Calculated properties

At the HSE06 level, stillwellite-type BGeLaO5 (P31) shows a calculated E_g^dir of 6.10 eV. At the r2SCAN+rVV10 level, As5Sr8Te (I-4) shows a V/N of 31 Å3/atom. According to r2SCAN, Mn2O7Sm2 (Fd-3m) has an E_form of -2.9 eV/atom. According to r2SCAN+rVV10, antifluorite K2Se has a magnetic moment per atom of 0.0 μ_B/atom. At the r2SCAN level, AlC2Ta3 MAX phase shows a relative area of the {0001} form in the equilibrium morphology of 17.1 %. According to r2SCAN+U, Cu3O6V (130) (Cmc21) has a H adsorption energy at an anion site of -1.41 eV. According to RPBE, the (011) surface of orthorhombic Fe3B (Pnma) has an E_ads(N) from RPBE of -0.71 eV. According to band alignment in G0W0 (on r2SCAN's bands), tetragonal O4PY (100) has a G0W0 ionization potential of the most stable surface of 9.71 eV and a depth of the G0W0 conduction band minimum below the vacuum level at the most stable surface of 0.42 eV. According to r2SCAN, CoNiSi (Pnma) (non-spin-polarized) has a V/N of 10 Å3/atom. At the r2SCAN level, EuInRh (Pnma) shows a V/N of 23 Å3/atom. At the r2SCAN level, interstitial Br in Hf2Al4C5 (R-3m) (remark: with one C atom pushed out of its site, with the framework broken) shows a binding energy of a single interstitial Br atom of -4.96 eV. According to r2SCAN, Fe3Zn4 (I4/mmm) has a magnetic moment per atom of 1.2 μ_B/atom.